Calculated properties

| compound | space group | functional | mh* (ab plane) [m₀] | mh* along c [m₀] |
|---|---|---|---|---|
| CsBa2Ni2H11 | I4/mmm | r²SCAN | 10 | 0.49 |